{"formula": "Ba5In2P6", "sg": "#55", "xc": "r²SCAN+rVV10", "average atomic basin volume of barium from Bader analysis [Å^3]": 27.4, "average atomic basin volume of indium from Bader analysis [Å^3]": 23.0, "average atomic basin volume of phosphorus from Bader analysis [Å^3]": 34.3}
{"formula": "InPS3Se", "sg": "#1", "xc": "r²SCAN+rVV10 shifted to the HSE06 gap", "direct absorption onset at α = 1 μm⁻¹ [eV]": 3.38, "calculated absorption threshold measured from the band-gap energy [eV]": 0.29, "direct absorption onset at α = 10 μm⁻¹ [eV]": 3.69, "direct contribution to the absorption coefficient at 589 nm [per μm]": 0.00, "ideal solar cell efficiency for a 0.5 μm thick absorber with direct absorption only [%]": 1.8}
{"formula": "Fr2NaLaCl6", "sg": "Fm-3m", "xc": "r²SCAN+rVV10", "energy above hull (E_hull) [meV per atom]": 0.0, "ρ_calc [g/cm^3]": 4.16, "formation energy E_f calculated with spin–orbit coupling (SOC) [eV/atom]": -2.513}
{"formula": "La4Sn3Y", "sg": "#140", "xc": "r2SCAN meta-GGA", "average spin moment ms per Y site including the moments it induces [μ_B]": 1.7}
{"formula": "BHf6Sn2", "sg": "#189", "xc": "r2SCAN meta-GGA", "occupation n_5d per Hf atom": 3.0, "normalized first moment of the occupied Hf 5d projected density of states about EF [eV]": -1.71, "occupation n_2p per B atom": 2.6, "normalized first moment of the occupied B 2p projected density of states about EF [eV]": -2.55, "occupation n_5s per Sn atom": 1.2, "normalized first moment of the occupied Sn 5s projected density of states about EF [eV]": -8.09}
{"formula": "LiO13V6", "sg": "#12", "xc": "r²SCAN+U", "heat of formation [eV/atom]": -2.42}
{"formula": "LaPd2Al2", "sg": "I4/mmm", "xc": "r2SCAN meta-GGA", "unscreened plasma energy of the conduction electrons [eV]": 5.41, "lowest of the three principal unscreened plasma energies [eV]": 5.20, "lowest-energy plasmon [eV]": 12.76, "plasmonic figure of merit −ε′/ε″ at 633 nm": 0.79, "solar-weighted absorptance of an optically thick sample [%]": 30, "visible transmittance T_vis at a film thickness of 10 nm [%]": 46}
{"formula": "Li4Al3Ge3O12Cl", "sg": "P-43n", "xc": "r2SCAN meta-GGA", "K0 [GPa]": 55}
{"formula": "AlPtZr", "sg": "#189", "xc": "r2SCAN meta-GGA", "heat of formation [eV/atom]": -1.14}
{"formula": "BaPdPtAl", "sg": "R3m", "xc": "r2SCAN meta-GGA", "average partial charge on barium by Bader partitioning [e]": 1.27, "average partial charge on palladium by Bader partitioning [e]": -1.09, "average partial charge on platinum by Bader partitioning [e]": -1.88, "average partial charge on aluminum by Bader partitioning [e]": 1.70}
{"formula": "MgNb4VO12", "sg": "P1", "xc": "r²SCAN+U", "zz component of the Mg electric-field-gradient tensor in its principal axis system [×10²¹ V/m²]": 1.67, "EFG asymmetry parameter η at the Mg site": 0.51, "Mg quadrupolar coupling magnitude [MHz]": 8.03, "Mg NQR frequency ν_NQR (highest line) [MHz]": 2.30, "zz component of the V electric-field-gradient tensor in its principal axis system [×10²¹ V/m²]": 2.41, "EFG asymmetry parameter η at the V site": 0.35}
{"formula": "LaNa3Se6Sm2", "sg": "#12", "xc": "r²SCAN+rVV10", "effective mass of electrons along the crystallographic b axis [m_e]": 0.49, "effective mass of electrons at an angle of 5° to the crystallographic a axis [m_e]": 0.50, "effective electron mass at 5° to the ab-plane normal [m_e]": 0.62}
{"formula": "CrSn2", "sg": "#70", "xc": "r2SCAN meta-GGA", "nearest-neighbour bond length d(Cr–Sn) [Å]": 2.82}
{"formula": "La5Si3O", "sg": "I4/mcm", "xc": "r2SCAN meta-GGA", "occupation n_2p per O atom": 4.6, "normalized first moment of the occupied O 2p projected density of states about EF [eV]": -5.08}
{"formula": "CdGe2Br6", "sg": "C2/m", "xc": "r²SCAN+rVV10 shifted to the HSE06 gap", "long-wavelength index of refraction": 2.30, "electronic contribution to the dielectric constant": 5.29, "real part of the complex refractive index at 589 nm": 2.43, "birefringence in the long-wavelength limit": 0.076, "Δn(589 nm)": 0.093, "reciprocal dispersive power": 13}
{"formula": "C14H18Br2N2", "sg": "#1", "xc": "r²SCAN+rVV10", "heat of formation [eV/atom]": -0.14}
{"formula": "ScRh6In5", "sg": "Cmmm", "xc": "r2SCAN meta-GGA", "scandium 3d density of states at the Fermi energy per eV per scandium atom": 0.24, "rhodium 4d density of states at the Fermi energy per eV per rhodium atom": 0.46, "indium 5s density of states at the Fermi energy per eV per indium atom": 0.018, "indium 5p density of states at the Fermi energy per eV per indium atom": 0.19}
{"formula": "C11H15N3O3", "sg": "#2", "xc": "HSE06 hybrid DFT", "calculated min. direct gap [eV]": 3.80, "bandgap calculated with spin–orbit coupling (SOC) [eV]": 3.80}
{"formula": "Al5MoRu6", "sg": "#65", "xc": "r2SCAN meta-GGA", "average interband ε₂ between 800 and 2500 nm": 19}
{"formula": "BiF6Tl3", "sg": "#12", "xc": "r2SCAN meta-GGA", "electron effective mass at 4° from the normal to the bc plane [m_e]": 0.59, "effective mass of electrons along the crystallographic b axis [m_e]": 0.82, "electron effective mass me* at 4° from c [m_e]": 1.2}
{"formula": "YZrBi", "sg": "P4/nmm", "xc": "r²SCAN+rVV10", "unscreened plasma energy of the conduction electrons [eV]": 3.26, "lowest of the three principal unscreened plasma energies [eV]": 1.82, "lowest-energy plasmon [eV]": 15.24, "solar-weighted absorptance of an optically thick sample [%]": 53, "visible transmittance T_vis at a film thickness of 10 nm [%]": 34, "hyperbolic bandwidth [eV]": 0.00}
{"formula": "LaYIr2Al", "sg": "Imm2", "xc": "r2SCAN meta-GGA", "average interband ε₂ between 800 and 2500 nm": 35}
{"formula": "Sr2CuSbP", "sg": "Cmc21", "xc": "r²SCAN+rVV10", "average partial charge on strontium by Bader partitioning [e]": 1.41, "average partial charge on copper by Bader partitioning [e]": -0.10, "average partial charge on antimony by Bader partitioning [e]": -1.32, "average partial charge on phosphorus by Bader partitioning [e]": -1.40}
{"formula": "ordered Ba1.5Ca0.5LaTe3", "sg": "#12", "xc": "r²SCAN+rVV10", "G [GPa]": 23.2, "Young's modulus of elasticity [GPa]": 58.8, "Poisson coefficient": 0.27, "ρ_calc [g/cm^3]": 5.52, "bulk modulus [GPa]": 42.3, "universal elastic anisotropy (AU)": 2.2}